decomposition step of surface-bound cyclic C(CH2CH3)CH2CH2CHCHCH to cyclic C(CH2CH3)CH2CHCHCHCH plus adsorbed H on Ru(10-11) by rev-vdW-DF2 (remark: this method missed its lab check) => E_a from the adsorbed reactant 0.01 eV, transition-state energy referenced to the vapour-phase reactant -2.83 eV
surface reaction CHNH_ads → CH_ads + NH_ads over Mo(110) by r²SCAN+rVV10//rev-vdW-DF2 (remark: the same calculation in rev-vdW-DF2 missed its lab check) => E_a from the adsorbed reactant 0.73 eV
the reaction Ti(CH3)2Cp2* → Ti(cyclo[CCHCHCHCH])(CH3)2(Cp)* + H* on Si-terminated C49-TiSi2(021) (axes a < c < b) by r²SCAN+rVV10//rev-vdW-DF2 (remark: the same calculation in rev-vdW-DF2 missed its lab check; the barrier may be far too high, as the path may not begin at the reactant's lowest pose) => E_a from the adsorbed reactant 1.60 eV, transition-state energy referenced to the vapour-phase reactant 0.19 eV
Mo(NH)Br* → MoNBr* + H* on the Mo/N-terminated β-Mo2N(001) surface by RPBE//rev-vdW-DF2 => E_a from the adsorbed reactant 1.03 eV
the reaction CpH* → (Cp)* + H* on Si-terminated CoSi2(111) by optB88-vdW//rev-vdW-DF2 (remark: the same calculation in rev-vdW-DF2 missed its lab check) => E_a from the adsorbed reactant 0.92 eV, transition-state energy referenced to the vapour-phase reactant -0.03 eV
surface dissociation step SiH3F* + * → SiH2F* + H* on Co/Si-terminated CoSi(100) by rev-vdW-DF2 (remark: this method missed its lab check; it probably has a faster way to split) => E_a from the adsorbed reactant 0.16 eV, transition-state energy referenced to the vapour-phase reactant -1.00 eV
the reaction CHCHCHCHCHCHO* → CHCHCHCHCHCO* + H* on Rh(111) by optB88-vdW//rev-vdW-DF2 (remark: the same calculation in rev-vdW-DF2 missed its lab check) => E_a from the adsorbed reactant 0.48 eV
the reaction CHCCCHCHC* → CCHCHC* + CHC* on Ir(211) by RPBE//rev-vdW-DF2 => E_a from the adsorbed reactant 1.23 eV
dissociation of adsorbed CH2CH to adsorbed CH2 and CH on N-terminated ε-TaN(10-11) by optB88-vdW//rev-vdW-DF2 (remark: the same calculation in rev-vdW-DF2 missed its lab check) => E_a from the adsorbed reactant 1.03 eV
the reaction NbBr2* → NbBr* + Br* on Si-terminated NbSi2(10-12) by optB88-vdW//rev-vdW-DF2 (remark: the same calculation in rev-vdW-DF2 missed its lab check; the surface itself rearranges) => E_a from the adsorbed reactant 0.38 eV
the reaction Al(CH3CH(CH2)CH3)Cl* → AlCl* + CH3CH(CH2)CH3* on Al/Ni-terminated NiAl(110) by rev-vdW-DF2 (remark: this method missed its lab check) => E_a from the adsorbed reactant 0.72 eV
elementary step *CH2NH2 → *CHNH2 + *H on tetragonal-phase MoSi2(110) with mixed Mo/Si termination by optB88-vdW//rev-vdW-DF2 (remark: the same calculation in rev-vdW-DF2 missed its lab check) => E_a from the adsorbed reactant 0.92 eV
the reaction AlBrCl2* → AlBrCl* + Cl* on Al-terminated Al3Ta(110) by RPBE//rev-vdW-DF2 => E_a from the adsorbed reactant 0.39 eV, transition-state energy referenced to the vapour-phase reactant -1.08 eV
elementary step *SiHOC(CH3)(CHC(CH3)(O)) → *acac + *SiH over NiSi2(111) (Si-terminated), acac: acetylacetonate by RPBE//rev-vdW-DF2 => E_a from the adsorbed reactant 1.19 eV